First-principles data

According to r2SCAN on r2SCAN+rVV10 geometries, a surface N atom (bonded to 2 H and 2 Si; donating 2 H bonds to N; 1.4 Å below the adsorbate-free surface's top heavy atom) beside the adsorbed product of the step N-MoCl4* + N2H4 → N-MoCl3(NHNH2)* + HCl (earlier: MoCl5 binds at N-H and loses Cl as HCl) on β-Si3N4(0001) slab terminated by 6.0 NH2 and 6.0 NH per square nanometer of surface (0.67 nm⁻² coverage) (remark: the product may have lower forms) has a Bader charge of N (ground state) of -1.85 e and a Bader charge of N (with the core hole, counting its charge) of -1.55 e.
At the r2SCAN on r2SCAN+rVV10 geometries level, an N atom (in C4H14HfN3; bonded to 2 C and Hf; one of 2 alike) of the adsorbed product of the step O-Hf(C5H5)(NMe2)2* + NH3 → O-Hf(NH2)(NMe2)2* + CpH (earlier: HfCp(NMe2)3 binds at O-H and loses NMe2 as HNMe2) on SiO2(101) (α-cristobalite, single SiOH: 4.9 nm⁻²) (0.61 nm⁻² coverage) (remark: the product may have lower forms) shows a Bader charge of N (ground state) of -1.29 e, a Bader charge of N (with the core hole, counting its charge) of -1.20 e, an adsorbate's gain of Bader electrons with the core hole (which overstates the charge transfer) of 0.11 and a range of the initial-state N 1s shifts over the like atoms (highest less lowest) of 0.11 eV.
At the r2SCAN on r2SCAN+rVV10 geometries level, an N atom (bonded to O and Co, and to Si of the surface) of intact adsorbed Co(CO)3(NO) on Si(100)-p(2×2) (clean, buckled dimers) (0.85 nm⁻² coverage) shows a Bader charge of N (ground state) of -0.94 e.
According to r2SCAN on r2SCAN+rVV10 geometries, an N atom (bonded to N and O, and to 2 Mo of the surface) of intact adsorbed N2O on clean (110) surface of molybdenum (0.89 nm⁻² coverage) (remark: at best metastable, as a reacted form is lower) has a Bader charge of N (ground state) of -0.27 e, a Bader charge of N (with the core hole, counting its charge) of -0.47 e and an adsorbate's gain of Bader electrons with the core hole (which overstates the charge transfer) of 0.91.
According to r2SCAN on r2SCAN+rVV10 geometries, an N atom (in C8H25MoN4; bonded to H, 2 C and Mo) of reacted Mo(NMe2)4 (turned into C8H25MoN4 (with H from the slab, on Ru)) on Ru(0001), with a full layer of H in fcc hollows (coverage 0.99 per nm²) (remark: other products may be lower) has a Bader charge of N (ground state) of -1.21 e, a Bader charge of N (with the core hole, counting its charge) of -1.24 e and an adsorbate's gain of Bader electrons with the core hole (which overstates the charge transfer) of 0.62.
At the r2SCAN on r2SCAN+rVV10 geometries level, an N atom (bonded to 3 F, and to Ir of the surface) of intact adsorbed NF3 on (111) surface of iridium with 25% of its fcc hollows occupied by oxygen in a 2×2 superstructure (0.98 nm⁻² coverage) (remark: at best metastable, as a reacted form is lower) shows a Bader charge of N (ground state) of 0.76 e, a Bader charge of N (with the core hole, counting its charge) of 0.34 e and an adsorbate's gain of Bader electrons with the core hole (which overstates the charge transfer) of 0.99.
At the r2SCAN level, B_Al–N_i in wurtzite AlN (charge -1, atom: N with 1 B at 1.47 Å, 1 N at 1.49 Å and 3 Al at 1.97 to 2.16 Å, part of the defect) shows a Bader charge of N (ground state) of -1.57 e and a change in the Bader charge of N (from the perfect crystal) of 0.83 e.
At the r2SCAN level, V_O–V_Si in sinoite (Si2N2O) (charge state -2) (remark: the vacancy's electrons may be shared out unevenly) shows a Bader charge of N (mean over 2 atoms 2.2 Å from the defect's centre) of -2.21 e, a Bader charge of N (one atom 2.3 Å from the defect's centre) of -2.21 e, a Bader charge of Si (one atom 2.8 Å from the defect's centre) of 2.95 e, a Bader charge of Si (one atom 3.0 Å from the defect's centre) of 3.10 e, a Bader charge of Si (mean over 2 atoms 3.2 Å from the defect's centre) of 3.10 e and a Bader charge of N (mean over 3 atoms 3.3 Å from the defect's centre) of -2.29 e.
At the r2SCAN on r2SCAN+rVV10 geometries level, an N atom (bonded to 2 C and Zr, and to Ti of the surface; one of 3 alike) of intact adsorbed Zr(NMe2)4 on bare TiN(100) surface (0.86 nm⁻² coverage) (remark: the hole is probably overscreened in this small cell) shows a Bader charge of N (with the core hole, counting its charge) of -1.22 e and an adsorbate's gain of Bader electrons with the core hole (which overstates the charge transfer) of 0.60.
According to r2SCAN on r2SCAN+rVV10 geometries, an N atom (bonded to 2 C and Hf, and to Rh of the surface; one of 3 alike) of intact adsorbed HfCp(NMe2)3 on bare Rh(111) (coverage 1.01 per nm²) has a Bader charge of N (ground state) of -1.18 e, a Bader charge of N (with the core hole, counting its charge) of -1.17 e and an adsorbate's gain of Bader electrons with the core hole (which overstates the charge transfer) of 0.68.
At the r2SCAN level, a F_i center in wurtzite GaN (charge state +1) shows a Bader charge of N (one atom 2.8 Å from the defect's centre) of -1.60 e, a Bader charge of N (one atom 2.9 Å from the defect's centre) of -1.60 e, a Bader charge of Ga (mean over 2 atoms 2.9 Å from the defect's centre) of 1.62 e, a Bader charge of Ga (one atom 3.0 Å from the defect's centre) of 1.63 e, a Bader charge of N (one atom 3.0 Å from the defect's centre) of -1.62 e and a Bader charge of N (mean over 2 atoms 3.3 Å from the defect's centre) of -1.60 e.
At the r2SCAN on r2SCAN+rVV10 geometries level, an N atom (bonded to 2 H and C, and to Hf of the surface) of intact adsorbed BuNH2 on a-HfO2 (6.7 OH/nm²) (0.84 nm⁻² coverage) (remark: one small patch, and a learned potential made the glass) shows a Bader charge of N (ground state) of -1.21 e, a Bader charge of N (with the core hole, counting its charge) of -1.24 e and an adsorbate's gain of Bader electrons with the core hole (which overstates the charge transfer) of 0.15.
According to r2SCAN, an excess nitrogen atom in a-Ta2N (in one cell, at the most stable site, with nearby atoms Ta 2.14, Ta 2.14, Ta 2.15, Ta 2.19, Ta 2.20, Ta 2.48 Å away) (remark: a learned potential made the glass) has a Bader charge of N of -1.70 e, a rough partial volume of N of 3.2 Å³ and a largest displacement of a host atom (one of N) of 0.22 Å.
At the r2SCAN on r2SCAN+rVV10 geometries level, an N atom (in C12H31N4W; bonded to 2 C and W; accepting an H bond from O) of reacted W(NtBu)2(NMe2)2 (turned into C12H31N4W (with H from the slab, on O)) on amorphous Al2O3 with 7.2 OH per nm² (coverage 0.45 per nm²) (remark: one small patch, and a learned potential made the glass; the surface is metastable, as it has a lower form; other products may be lower) shows a Bader charge of N (ground state) of -1.24 e, a Bader charge of N (with the core hole, counting its charge) of -1.18 e and an adsorbate's gain of Bader electrons with the core hole (which overstates the charge transfer) of 0.11.